Calculated properties

r2SCAN+rVV10 gives thiophene adsorbed on bare cubic TaN(100), distorted (0.65 intact molecules per nm²) (remark: the thin slab distorts; the surface is metastable, as it has a lower form) a shortest bond from adsorbate C to surface Ta of 2.31 Å, a shortest bond from adsorbate S to surface Ta of 2.62 Å, a largest change in S-C bond length on adsorption of 0.168 Å, a largest change in C-C bond length on adsorption of 0.117 Å and a largest change in C-H bond length on adsorption of 0.016 Å.